Computed values

Within r2SCAN+DMFT at 600 K with a fixed double counting, Cr3Si-type Nb3Si is found to have a magnetic ions' share of the states at the poorer edge of the gap by DMFT, taken as 0 if there is no gap or a wide band sets it of 0.00 %.

LaMg3N3 (P63/mmc) was studied in r2SCAN+rVV10, where its calculated band gap equals 1.74 eV.